At the TASK level, Sn on Ga's site near the interface of amorphous Al2O3 on β-Ga2O3(-201) (7.0 Å into the β-Ga2O3 from interface 1) (remark: one site in one model; shallow levels aren't counted) shows a stable charge across the gap of β-Ga2O3 of 1 e.